DFT results

Crystal & Space group & Method & max. polar LO freq. [1/cm] \\
\hline
BaCuScSe3 & Cmcm, orthorhombic & r²SCAN & 263 \\